compound & symmetry & case & functional & remark & result \\
\hline
one Ca atom on free-standing monolayer 1H-WS2 with one S vacancy in the upper face & - & - & r2SCAN+rVV10 & this method missed its lab check & binding energy at the global-minimum site with respect to the free atom, positive if bound 3.66 eV; ΔE$_{TS}$ for atom permeation, referenced to the gas-phase atom 5.10 eV; most favorable site energy measured from bulk calcium -1.43 eV; E$_{f}$ of the penetration transition state (μ_Ca = bulk Ca) 7.33 eV; energy of the most strongly bound site measured from the adatom state on the pristine sheet -2.45 eV; saddle-point energy for permeation through the sheet, relative to an adatom on the pristine sheet 6.31 eV \\
SiH$_{2}$ adsorbate on the clean (0001) surface of ruthenium & - & coverage 0.99 per nm², reacted: split into SiH (on Ru) and H (on Ru), 1 Si-H bond opened & r2SCAN+rVV10 & this method missed its lab check; other products may be lower & adsorption energy with surface reaction, referenced to the gas-phase molecule (exothermic negative) -5.30 eV \\
extra Ru atom in amorphous sp²-bonded BN & - & charge +2, Fermi level at mid-gap, mean over cells' lowest sites & PBEsol on r2SCAN geometries & not checked against measurements; the glass is a bond-switching model; the glass settled further in some cells & incorporation energy with respect to bulk Ru 3.87 eV; formation energy with μ_Ru set to the energy of an isolated Ru atom -3.90 eV \\
hydroxylated α-Al2O3(0001), with 15.3 bridging OH per nm² & - & surface O atom (bonded to H and 2 Al, and to Zn of the adsorbate; donating 2 H bonds to O; level with the adsorbate-free surface's top heavy atom) beside intact adsorbed ZnEt2, coverage 0.73 per nm² & r2SCAN ΔSCF on r2SCAN+rVV10 geometries & its lab check passed, but had no case like this & O 1s XPS peak position on a binding-energy scale zeroed at the adsorbate-free surface's vacuum level and calibrated with one measured line 535.77 eV; ΔBE(O 1s) vs. the substrate peak 1.53 eV; initial-state O 1s chemical shift referenced to the substrate signal 1.17 eV; final-state contribution to the O 1s core-level shift relative to the substrate peak 0.36 eV \\
Mo & No. 229 & substitutional Pt on the Mo site at the maximum of the generalized stacking fault energy (GSFE) curve for 1/2[11$\bar{1}$] slip on the (112) plane & RPBE on r2SCAN geometries & not checked against measurements & segregation energy at the site closest to the fault plane (negative = bound) -1.047 eV \\
loss of H⁺ and 2 H$_{2}$O from [Cu(NH$_{2}$OH)(H$_{2}$O)$_{3}$]⁺ in water to give [Cu(NH$_{2}$OH)(OH)] & - & ligand, in any protonation state: hydroxylamine & r2SCAN-D4/SMD//B3LYP-D4 with no outer waters and a literature proton hydration energy & the same calculation in ωB97M-V/SMD missed its lab check; the method's mean absolute error on like measurements is 4.0 log units & acid ionization constant (pK_a) at 25 °C 5.8 \\
V_O-2H complex in a-GaZnO with Ga:Zn = 1:5 & - & mean over sites & r2SCAN meta-GGA & a learned potential made the glass; not checked against measurements & energy of reaction per H for incorporation of H from H$_{2}$ gas into the vacancy, q = 0 before and 0 after filling, E$_{F}$ at CBM (negative = exothermic) -0.06 eV; energy of reaction per H for incorporation of H from H$_{2}$ gas into the vacancy, q = +2 before and 0 after filling, E$_{F}$ at CBM (negative = exothermic) -0.21 eV \\
β-Si$_{3}$N$_{4}$ & No. 176 & lanthanum incorporated on the silicon sublattice, charge -1, La relaxed off the site, like an interstitial beside a vacancy & r2SCAN meta-GGA & - & distance r(La–N) to the nearest N (counting atoms neighbouring La or its initial position) 2.28 Å; radial force constant for the shortest La–N contact (counting N atoms neighbouring La or its unrelaxed site) 7.9 eV/Å²; La–N distance for the 2nd to 3rd nearest N atoms among the neighbors of La and of its initial site 2.39 Å; La–N bond-stretching force constant k (2nd–3rd closest N among the neighbours of La and of its original site) 4.7 eV/Å²; d(La–N) for the 4th closest N atom among the neighbours of La and of its initial site 2.51 Å; La–N stretching force constant for the 4th nearest N among the neighbors of La and of its initial site 3.3 eV/Å² \\
(010) facet of beta-phase Ga$_{2}$O$_{3}$ hydroxylated to 5.8 terminal and 5.8 bridging OH sites per nm² & - & band of the bend of OH bonded to two Ga (the highest in wavenumber of 6 such; 2 modes per cell), 1.4 nm² cell & r2SCAN+rVV10 & such values missed their lab check in r2SCAN+rVV10; noisy force constants & intensity-weighted band center in the harmonic approximation 1235 cm-1; harmonic wavenumber with deuterium substituted for hydrogen 913 cm-1 \\
hydrogenated amorphous silicon carbon nitride (SiCN:H) with 39 at.% H (model composition Si$_{36}$N$_{22}$C$_{28}$H$_{54}$) & - & one NO molecule, at one cell's bottleneck, centred 1.97 Å from the nearest atom of the undisturbed glass, closest contact N to H 2.09 Å, at the transition state & r2SCAN+rVV10 & the glass is a bond-switching model; the search can miss sites where the gas takes an electron or reacts & QTAIM charge of the molecule -0.05 e; ratio of the molecule's spin magnetic moment to its gas-phase value 0.96; internuclear distance of the molecule's bond 1.166 Å; maximum atomic displacement of the glass 0.32 Å; E$_{strain}$ (glass) 0.12 eV \\
H-saturated Si(111) (one H bonded to each top Si atom) after 3.5 HCl per nm² have been adsorbed & - & removal of one surface atom as SiCl2(g), 1.15 nm² cell & rev-vdW-DF2//r2SCAN+rVV10 & not checked against measurements; a rebuilt layer, which a real surface needn't reach; an upper bound & ΔE$_{rem}$ (minimum over sites found, any ligands supplied by the surface) 1.70 eV \\
gas-phase dissociative ionization e⁻ + Ga(NEtMe)3 → Ga(NEtMe)2 + NEtMe⁺ (rearranged) + 2 e⁻ & - & - & B2GP-PLYP-D3(BJ)//ωB97X-D3(BJ) & not checked against measurements & thermodynamic threshold (T = 0 K) 8.36 eV \\
V_O–N complex near the a-HfO$_{2}$/a-InGa$_{3}$Zn$_{2}$O$_{8}$ interface & - & 5.8 Å into the amorphous HfO2 from interface 1 & HSE06 hybrid DFT & one site in one model; a lower structure may be missing; includes a wider rearrangement of the stack; not checked against measurements & N binding energy at fixed charge state q = +2 (free-atom reference, positive = bound) 1.94 eV; energy gain on capture of a free N atom (positive if bound), Fermi level at the a-InGa$_{3}$Zn$_{2}$O$_{8}$ valence band maximum 6.75 eV; nitrogen binding energy (positive when bound, relative to the free atom) for a midgap Fermi level in amorphous InGa$_{3}$Zn$_{2}$O$_{8}$ 3.89 eV \\
OH adsorbed on Ir(211) & - & - & rev-vdW-DF2 & - & q$_{ads}$ (Bader) -0.41 e; work function shift on adsorption at 1 adsorbate per 1.09 nm² -0.12 eV; largest harmonic frequency of the adsorbed species 3590 cm-1 \\
gas-phase ion-pair formation e⁻ + SiPhF3 → SiF3⁻ + Ph⁺ + e⁻ & - & - & B2GP-PLYP-D3(BJ)//ωB97X-D3(BJ) & not checked against measurements & thermodynamic threshold (T = 0 K) 10.56 eV \\
amorphous In-Ga-Zn oxide (In:Ga:Zn = 5:1:6) & - & Zn atom (bonded to 4 O; 2.47 Å from the defect) at interstitial H (charge +1; as a hydroxyl; nearest metals Zn at 2.5 Å, Zn at 2.6 Å, In at 2.7 Å, In at 3.0 Å and Zn at 3.3 Å) & r2SCAN meta-GGA & not checked against measurements; a learned potential made the glass; without the cell's charged background, about 0.2 eV higher per unit of positive charge; with the core hole its sign may differ & Zn 1s XPS binding energy shift (initial-state approximation) referenced to the mean of all Zn sites in the defect-free film 0.41 eV; initial-state Zn 1s core-level binding energy shift relative to the same atom in the defect-free structure 0.42 eV \\
gas-phase reaction Co(tmeda)Cl2 → Co(CH3N(CH2)CH2CH2N(CH3)CH3)Cl + HCl & - & tmeda: tetramethylethylenediamine & ωB97M-V//PBE0-D3(BJ) & not checked against measurements; a ground state's spin is unsure & reaction enthalpy at 298 K 264.1 kJ/mol \\
HfZrO$_{4}$ & No. 7 & yttrium incorporated on the zirconium sublattice, polar orthorhombic phase, Hf and Zr in alternate (001) planes, charge -1 & r2SCAN meta-GGA & such values missed their lab check, which had only other elements & Zr 3d E$_{B}$(defective) − E$_{B}$(pristine) in the initial-state picture for an atom 3.5 Å from the defect centre -0.18 eV \\
gas-phase abstraction Ni(acac)2 + CH3 → Ni(CH3C(O)CHC(CH2)O)(acac) + CH4 & - & acac: acetylacetonate & PBE0-D3(BJ)//ωB97X-D3(BJ) & the same calculation in ωB97M-V missed its lab check on activation energies; a ground state's spin is unsure & transition-state enthalpy relative to the free reactants at 298 K for the quartet pathway 22.6 kJ/mol \\
amorphous oxide of Ga and Zn in the atomic ratio 1:2 & - & Ga atom (neighbours O at 1.87, 1.93, 1.97, 2.00 and 2.02 Å; nearest metal Ga at 2.80 Å; 5.02 Å from the defect) at an O vacancy (charge +1; the missing O was bonded to 4 Zn; nearest metals Zn at 1.7 Å, Zn at 1.7 Å, Zn at 2.2 Å, Zn at 3.2 Å and Zn at 3.3 Å) & r2SCAN meta-GGA & not checked against measurements; a learned potential made the glass; the structure isn't a minimum in HSE06; this method's Ga and In couplings were 30 to 70% too small in two measured radicals; the isotropic part lacks core polarization; this form is never the stable one in HSE06 & isotropic component of the ⁶⁹Ga hyperfine coupling tensor 47.6 MHz; smallest-magnitude ⁶⁹Ga A-tensor principal value 45.2 MHz; intermediate-magnitude principal component of the gallium-69 hyperfine interaction 45.6 MHz; largest-magnitude principal value of the ⁶⁹Ga hyperfine tensor 51.9 MHz \\
Mg$_{2}$Tl & No. 189 & r2SCAN structure & DFT (PBEsol) & - & product of bulk resistivity and electron mean free path for current along a, with constant mean free path 16.7 ×10⁻¹⁶ Ω m²; ρλ along the c axis at constant λ 11.3 ×10⁻¹⁶ Ω m²; constant-mean-free-path ρλ (harmonic mean over the three principal axes) 14.4 ×10⁻¹⁶ Ω m² \\
amorphous SiO$_{2}$ with 4.1×10¹⁴ OH/cm² & - & reaction O-H* + HfCl4 → O-HfCl3* + HCl at a full inhibitor layer of CF3COOH (bound by CF3COOH + OH* → C2O2F3* + H2O; 3.4 per nm²), 1.45 nm² cell, gas at 10 Pa & transition-state theory on optB88-vdW//r2SCAN+rVV10 & not checked against measurements; one patch of a glass that a learned potential made; the slab has a lower form; with estimated vibrations & log₁₀ of the net reaction rate per surface site (s⁻¹) at 150 °C, side reactions ignored -6.5; log₁₀ of the net reaction rate per surface site (s⁻¹) at 250 °C, side reactions ignored -5.5; log₁₀ of the net reaction rate per surface site (s⁻¹) at 350 °C, side reactions ignored -4.7 \\
Sr$_{2}$Pt$_{2}$Cd & No. 71 & r2SCAN structure, axes a < b < c & LAK + Boltzmann transport with a constant mean free path & not checked against measurements & transverse orbital magnetoresistance Δρ/ρ at Bλ = 100 T nm (averaged over three axes) 0.89 %; transverse orbital magnetoresistance Δρ/ρ at Bλ = 1000 T nm (averaged over three axes) 30 %; longitudinal orbital magnetoresistance Δρ/ρ at Bℓ = 100 T nm, averaged over three axes 0.42 %; longitudinal orbital magnetoresistance Δρ/ρ at Bℓ = 1000 T nm, averaged over three axes 12 % \\
gaseous Si(NsBu2) & - & name: (di-sec-butylamido)silicon & r2SCAN-D4//ωB97X-D3(BJ) & not checked against measurements & first vertical ionization energy 6.19 eV; AIE 5.87 eV \\
amorphous Ta2O5 with 4.7 OH per nm² & - & HfI4 adsorbed, 1.27 nm² cell & optB88-vdW//r2SCAN+rVV10 & not checked against measurements; includes a surface proton's move; one patch of a glass that a learned potential made; the slab has a lower form & adsorption energy of the intact molecule, negative when bound -2.49 eV \\
Ru(C$_{6}$H$_{6}$)/RuAl(100) (Al-terminated) & - & - & rev-vdW-DF2 & this method missed its lab check & formation energy relative to Ru(s), CH$_{4}$(g) and H$_{2}$(g) 5.60 eV \\
a-InGaZnO$_{4}$ (low density, 4.75 g/cc) & - & In atom (bonded to 5 O; to 6 O without the defect; 2.43 Å from the defect) at an O vacancy (charge +2; the missing O was bonded to 1 In and 2 Ga; nearest metals Ga at 1.9 Å, Ga at 2.0 Å, In at 2.4 Å, Ga at 3.3 Å and Ga at 3.5 Å) & r2SCAN meta-GGA & not checked against measurements; a learned potential made the glass; without the cell's charged background, about 0.2 eV higher per unit of positive charge; with the core hole its sign may differ & In 1s XPS binding energy shift (initial-state approximation) referenced to the mean of all In sites in the defect-free film 0.28 eV; initial-state In 1s core-level binding energy shift relative to the same atom in the defect-free structure 0.41 eV \\
bare W(110) & - & reaction [C4H9N]H* + Hf(NMe2)4 → [C4H9N]Hf(NMe2)3* + HNMe2 (Hf(NMe2)4 = tetrakis(dimethylamido)hafnium) at a full inhibitor layer of butylamine (bound by BuNH2 → C4H10N* + ½ H2; 6.1 per nm²), less one molecule per cell,, 1.48 nm² cell, gas at 10 Pa & transition-state theory on rev-vdW-DF2//r2SCAN+rVV10 & not checked against measurements; from a constrained structure, not a true saddle; the final products' energy is unknown; with estimated vibrations & log₁₀ of the net reaction rate per surface site (s⁻¹) at 150 °C, side reactions ignored -88.0; log₁₀ of the net reaction rate per surface site (s⁻¹) at 250 °C, side reactions ignored -72.5; log₁₀ of the net reaction rate per surface site (s⁻¹) at 350 °C, side reactions ignored -61.9 \\
self-trapped holes (a peroxide at charge +2) in amorphous In-Ga oxide (In:Ga = 1:1) & - & on atoms within a few Å of an O site at the top of the valence band, originally bonded to Ga at 1.87 Å, In at 2.04 Å, In at 2.23 Å, Fermi level at the conduction band minimum, against the perfect film & HISS & a learned potential made the glass; not checked against measurements, and a related check on crystals missed; a single hole may be bound too weakly; one site in one model; a lower form of another sort isn't counted & ΔE$_{f}$ (charge +1) 2.11 eV \\
uncovered (111) face of CoSi$_{2}$ with a terminal silicon–cobalt–silicon trilayer & - & Si atom (in C2H8NSi; bonded to 2 H and N, and to Co of the surface) of reacted SiH3(NMe2) (split into C2H8NSi (on Co and Si) and H (on Co and Si)), coverage 0.91 per nm² & PBEsol ΔSCF on r2SCAN+rVV10 geometries & not checked against measurements; other products may be lower & core-level Si 2p3/2 binding-energy shift (relative to Si bonded to 3 H and N in gaseous SiH3(NMe2), after adding the adsorbate-free surface's work function) -1.27 eV \\
zinc-blende BN & - & boron vacancy, charge -1, spin 1, about Cs symmetry, nucleus: B with 4 N at 1.52 to 1.59 Å, 1.52 Å from the atom with the most spin, mean of 4 alike & r2SCAN on HSE06 geometries & - & boron-11 quadrupole coupling constant (QCC) 0.47 MHz; ∫(ρ↑ − ρ↓) dV over the atom's Voronoi cell -0.007 electrons \\
Al-O hydrolysis step in acidic wet etching of Al$_{2}$O$_{3}$ (modeled by the AlF$_{2}$(H$_{2}$O)-OAl(OH)$_{2}$(H$_{2}$O) cluster) with aqueous H$_{3}$O⁺ & - & 3 further explicit waters, etchant at 1 mol/L, hydrolysis & ωB97M-V/SMD//B3LYP-D4 & this method missed its lab check; includes the metal's uptake of water; the metal may hold too few waters; forms with a further bridge, which can be much lower, were left out & electronic complexation energy (reactant complex minus separated reactants) -121.8 kJ/mol; ZPE-uncorrected electronic energy of the Al–O scission saddle point relative to the separated-reactant limit -73.6 kJ/mol; product complex (PC) electronic energy relative to infinitely separated reactants -90.8 kJ/mol \\